a-InGaZnO4 (low density, 5.24 g/cc), Zn atom (bonded to 4 O; 3.99 Å from the defect) at interstitial H (charge -1; as a hydroxyl; nearest metals Zn at 2.6 Å, In at 2.7 Å, In at 2.7 Å, Ga at 3.0 Å and Ga at 3.3 Å)
functional: HSE06 on r2SCAN geometries
remark: such values missed their lab check; a learned potential made the glass; metals trap two of the electrons, and in HSE06 such forms are almost never as stable as charge +1; includes a lasting rearrangement of the glass
quadrupole coupling C_Q of ⁶⁷Zn: -23.8 MHz

amorphous InZnO_x (In/Zn = 1/2), Zn atom (neighbours O at 1.89, 1.93 and 1.97 Å; nearest metal Zn at 2.81 Å; 2.72 Å from the defect) at an O vacancy (charge +2; the missing O was bonded to 1 In and 3 Zn; nearest metals Zn at 2.0 Å, Zn at 2.2 Å, In at 2.4 Å, Zn at 2.7 Å and Zn at 3.3 Å)
functional: r2SCAN
remark: such values missed their lab check; a learned potential made the glass; includes a lasting rearrangement of the glass
quadrupole coupling C_Q of ⁶⁷Zn: 48.1 MHz
field-gradient asymmetry η: 0.51

amorphous GaZnO_x (Ga/Zn = 1/5), Zn atom (bonded to 4 O at 1.90 to 2.06 Å) (the higher in coupling of 2 such), pristine, quenched model 1
functional: r2SCAN with semicore states
remark: such values missed their lab check; a learned potential made the glass
quadrupole coupling C_Q of ⁶⁷Zn: 29.1 MHz

a-InGaZnO (In:Ga:Zn = 1:1:2), Zn atom (bonded to 4 O; 2.48 Å from the defect) at interstitial H (charge -1; as a hydroxyl; nearest metals Ga at 2.3 Å, Zn at 2.4 Å, Zn at 2.5 Å, Zn at 2.5 Å and In at 3.1 Å)
functional: HSE06 on r2SCAN geometries
remark: such values missed their lab check; a learned potential made the glass; it may ionize in a larger cell; metals trap two of the electrons, and in HSE06 such forms are almost never as stable as charge +1
quadrupole coupling C_Q of ⁶⁷Zn: -26.0 MHz

amorphous In-Ga-Zn oxide (In:Ga:Zn = 5:1:6), Zn atom (bonded to 4 O; 3.44 Å from the defect) at interstitial H (charge -1; as H on metal; nearest metals Zn at 1.7 Å, In at 2.0 Å, In at 2.8 Å, In at 3.0 Å and Zn at 3.1 Å)
functional: LAK on r2SCAN geometries
remark: such values missed their lab check; a learned potential made the glass; usually not the lowest form at this charge
quadrupole coupling C_Q of ⁶⁷Zn: 17.2 MHz

a-InGaZnO (In:Ga:Zn = 3:1:2), Zn atom (bonded to 4 O; to 5 O without the defect; 3.54 Å from the defect) at an O vacancy (charge 0; the missing O was bonded to 2 In and 1 Ga; nearest metals In at 1.5 Å, In at 1.6 Å, Ga at 2.9 Å, Ga at 3.1 Å and In at 3.4 Å)
functional: r2SCAN
remark: such values missed their lab check; a learned potential made the glass; it may ionize in a larger cell; includes a lasting rearrangement of the glass
quadrupole coupling C_Q of ⁶⁷Zn: -23.0 MHz
field-gradient asymmetry η: 0.67

amorphous In-Ga-Zn oxide (In:Ga:Zn = 2:2:1), Zn atom (bonded to 5 O at 1.98 to 2.18 Å), defect-free, quenched sample 8
functional: r2SCAN with semicore states
remark: such values missed their lab check; a learned potential made the glass
quadrupole coupling C_Q of ⁶⁷Zn: -22.5 MHz

amorphous InZnO_x (In/Zn = 1/1), Zn atom (bonded to 4 O; 2.01 Å from the defect) at an O vacancy (charge +2; the missing O was bonded to 1 In and 3 Zn; nearest metals Zn at 2.0 Å, Zn at 2.2 Å, Zn at 2.5 Å, In at 2.6 Å and Zn at 3.4 Å)
functional: HSE06 on r2SCAN geometries
remark: such values missed their lab check; a learned potential made the glass
quadrupole coupling C_Q of ⁶⁷Zn: -22.0 MHz